Q: What does ωB97X-D3(BJ) give for the insertion reaction Nb(CH$_3$)$_3$Cl$_2$ + SiF$_2$ → Nb(SiClF$_2$)(CH$_3$)$_3$Cl in the gas phase?
A: The r(Nb···Cl) in the product (cleaved bond) is 3.58 Å, the Mayer bond order between the formerly bonded Nb and Cl atoms in the product is 0.08, the r(Nb–Si) for the bond formed in the product is 2.53 Å, the MBO(Nb–Si) for the new bond in the product is 0.97, the r(Si–Cl) for the bond formed in the product is 2.06 Å and the MBO(Si–Cl) for the new bond in the product is 1.12.